Task: estimate the r2SCAN meta-GGA result for TiGe2 on an In2AsP(001) substrate.
Answer: interfacial energy 0.92 J m-2

Q: What does r2SCAN meta-GGA give for ErAu on an AlN(0001) substrate?
A: The interfacial energy is 0.99 J m-2.